DFT results

| Compound | Case | Method | Remark | Initial-state part of the Zr 3d5/2 shift (relative to Zr bonded to 3 N and 5 C in gaseous ZrCp(NMe2)3) [eV] |
|---|---|---|---|---|
| hydroxylated hexagonal La2O3(0001), with 10.0 OH per nm² | Zr atom (in C7H12NOZr; bonded to O, N and 5 C, and to 3 O of the surface) of the adsorbed product of the step O-Zr(C5H5)(NMe2)2* + H2O → O-Zr(C5H5)(NMe2)(OH)* + HNMe2 (earlier: ZrCp(NMe2)3 binds at O-H and loses NMe2 as HNMe2), coverage 0.83 per nm² | r²SCAN ΔSCF on r²SCAN+rVV10 geometries | not checked against measurements; one of several forms of this termination; the surface is metastable, as it has a lower form; the product may have lower forms; less sure for a transition metal in a compound | -0.11 |